Computed values

Li5Al3Si2P2 [P42/nmc] by HSE → calculated least direct gap 0.95 eV, density 1.95 g/cm³, energy above competing phases 23 meV/atom